TiCl₂ (titanium(II) chloride) (R3m, rhombohedral) by RPBE//rev-vdW-DF2 (remark: on a k-mesh that can miss the band edges) → calculated band-gap energy 0.8 eV
Sc/Nb co-substituted Pca2₁ ZrO₂ (Sc on 12.5% of cation sites, Nb on 12.5% of cation sites), zero stress, one Zr₂₄Sc₄Nb₄O₆₄ special quasirandom structure (SQS) by r2SCAN+rVV10 (remark: not checked against measurements) → calculated band-gap energy (counting any defect levels) 3.5 eV